Calculated properties

1. N2SSbZr4 [P-6m2, No. 187]: SevenNet-l3i5 (machine-learned potential) (remark: doubtful: it relaxed to a cell whose proportions differ from the given one's by over 8%) ΔE_f -1.42 eV atom⁻¹
2. Ag2CaCl4 [C2/m, No. 12]: PET-OMAD-S (machine-learned potential) ΔE_f -1.28 eV atom⁻¹
3. BaZnPb2 [I4/mmm]: vdW-DF2 (remark: doubtful: it includes the strain energy of another functional's geometry) ΔE_f -0.29 eV atom⁻¹
4. As6Au8Ba4BiSn [I-42m, No. 121]: r2SCAN ΔE_f -0.62 eV atom⁻¹
5. TiWAlC [P-3m1]: optB88-vdW (remark: doubtful: it includes the strain energy of another functional's geometry) ΔE_f -0.43 eV atom⁻¹
6. CdMg2Se5Zn2 [I-4m2, No. 119]: SevenNet-0 (machine-learned potential) ΔE_f -0.91 eV atom⁻¹
7. Ag5Ga4 [I4/mmm, No. 139]: PET-OMAD-S (machine-learned potential) ΔE_f -0.03 eV atom⁻¹
8. Bi2Cu3KRb2 [R-3m, No. 166]: HSE06 ΔE_f -0.20 eV atom⁻¹
9. ScAl2Ga2N5 [I-4m2]: LAK (remark: doubtful: it includes the strain energy of another functional's geometry) ΔE_f -1.21 eV atom⁻¹
10. Ba2SrCaSe3S [P1]: optB88-vdW (remark: doubtful: it includes the strain energy of another functional's geometry) ΔE_f -2.18 eV atom⁻¹
11. Pd3PtTe6 [R3m]: r2SCAN (remark: doubtful: it includes the strain energy of another functional's geometry) ΔE_f -0.34 eV atom⁻¹
12. Pb3Ru7 [C2/m, No. 12]: r²SCAN+SOC (remark: doubtful: it includes the strain energy of another functional's geometry) ΔE_f 0.60 eV atom⁻¹
13. Ag2CuPS4 [Ama2, No. 40]: LDA (remark: doubtful: it includes the strain energy of another functional's geometry) ΔE_f -0.25 eV atom⁻¹
14. LuAgCuAl [F-43m]: SCAN ΔE_f -0.38 eV atom⁻¹
15. Zr2Au4Ag3 [C2/m]: PET-MAD-S 1.6 (machine-learned potential) ΔE_f -0.32 eV atom⁻¹
16. CsCl-type CoFe: PBEsol ΔE_f -0.03 eV atom⁻¹
17. GeRu8 [I4/mmm, No. 139]: AM05 (remark: doubtful: it includes the strain energy of another functional's geometry) ΔE_f 0.05 eV atom⁻¹
18. AlFeTa3V7 [P3m1, No. 156]: PBEsol ΔE_f -0.14 eV atom⁻¹
19. AcBi2Li3 [P-3m1, No. 164]: MS0 ΔE_f -0.77 eV atom⁻¹
20. Mo2Se2TaTe4 [P3m1, No. 156]: r²SCAN+rVV10 ΔE_f -0.50 eV atom⁻¹
21. HfNb3N4 [C2/m]: vdW-DF-cx ΔE_f -1.50 eV atom⁻¹
22. TiTaO4 [Cmc21]: optPBE-vdW (remark: doubtful: it includes the strain energy of another functional's geometry) ΔE_f -2.93 eV atom⁻¹
23. Ta2GaSi [P63/mmc]: PET-OMAD-S (machine-learned potential) ΔE_f -0.11 eV atom⁻¹
24. Mn2CrTe6 [C2/m]: mBEEF (remark: doubtful: it includes the strain energy of another functional's geometry) ΔE_f -0.34 eV atom⁻¹
25. Au6InO8 [Fm-3m]: WC (remark: doubtful: it includes the strain energy of another functional's geometry) ΔE_f -0.18 eV atom⁻¹
26. GePd3Se5 [R3, No. 146]: LDA (remark: doubtful: it includes the strain energy of another functional's geometry) ΔE_f -0.28 eV atom⁻¹
27. Al3As4In5N4 [R3m, No. 160]: WC (remark: doubtful: it includes the strain energy of another functional's geometry) ΔE_f -0.17 eV atom⁻¹
28. SnHfS2Se2 [C2/m]: LDA (remark: doubtful: it includes the strain energy of another functional's geometry) ΔE_f -0.97 eV atom⁻¹
29. Au6BaCa3Cu2 [R3m, No. 160]: HSE06 ΔE_f -0.45 eV atom⁻¹
30. BiCu3InNi [P3m1, No. 156]: HSE06 (remark: doubtful: it includes the strain energy of another functional's geometry) ΔE_f 0.10 eV atom⁻¹
31. PtSi4 [Ccce, No. 68]: HSE06 (remark: doubtful: it includes the strain energy of another functional's geometry) ΔE_f -0.19 eV atom⁻¹
32. CoAu4Ni2Cu [P4mm]: r2SCAN (remark: doubtful) ΔE_f 0.11 eV atom⁻¹